Computed values

## orthorhombic CaRh (space group Cmcm, no. 63)
r2SCAN meta-GGA results
calculated Eg: 0.00 eV

## AcAu3Ga2 (space group Pnma)
r2SCAN meta-GGA results
calculated Eg: 0.00 eV